Calculated properties

Calculations on SrCa2Pt2 (P4/mbm) with r2SCAN yield a width of the photon-energy range with hyperbolic dispersion of 0.00 eV and an average interband dielectric loss factor ε″ over the 800–2500 nm band of 28.

With HSE06, we obtain for Bi4Po3S3 (R3m, no. 160) a calculated lowest direct bandgap of 0.53 eV and a bandgap calculated with spin–orbit coupling (SOC) of 0.00 eV.

Calculations on Cr2GaAgO8 (P-3, no. 147) with r2SCAN yield a modulus of hydrostatic compression of 47.8 GPa.

With HSE06, we obtain for CeSbO4Cl (C2/m, no. 12) a calculated lowest direct bandgap of 2.90 eV, a bandgap calculated with spin–orbit coupling (SOC) of 2.78 eV and a calculated minimum direct band gap with spin-orbit coupling of 2.80 eV.

Calculations on AlCuIrTi (F-43m, no. 216) with r2SCAN (remark: metallic, and in good metals electrons carry most of the heat) yield a κel at 300 K from the Wiedemann–Franz relation of 12 W/(m·K), a Pugh's ductility index (B/G) of 3.07, a longitudinal sound velocity of 5.34 km/s, a sound velocity vT (shear mode) of 2.54 km/s, a mean sound speed of 2.86 km/s, a Debye characteristic temperature of 354 K and a κph,min of 1.0 W/(m·K).

With r2SCAN, we obtain for La8Cu2Al (C2/m) an ε″ (interband, 0.5 eV) of 100, an ε″ (interband, 0.75 eV) of 71, an ε″ (interband, 1 eV) of 52, an ε″ (interband, 1.25 eV) of 42, an ε″ (interband, 1.5 eV) of 34 and an ε″ (interband, 2 eV) of 23.

Calculations on K2GeI2Cl2 (I4/mmm, no. 139) with r2SCAN+rVV10 yield a K 3p orbital occupancy per atom of 6.0, a DOS-weighted average of E − E_VBM over occupied K 3p states of -13.88 eV, a Ge 4s orbital occupancy per atom of 1.9, a DOS-weighted average of E − E_VBM over occupied Ge 4s states of -6.82 eV, a Ge 4p orbital occupancy per atom of 1.7 and an I 5p orbital occupancy per atom of 5.5.

With r2SCAN+U, we obtain for MnLiNa2Cl6 (P1, no. 1) a DOS effective mass md* of the conduction band of 9.3 mₑ, a CB effective density of states at 300 K of 7.1e+20 cm^-3, an absolute energy difference between the majority- and minority-spin conduction band edges of 2.63 eV, a hole effective mass of 3.2 mₑ, a valence-band density-of-states effective mass of 2.2 mₑ and an effective density of states at the valence band edge at 300 K of 8.4e+19 cm^-3.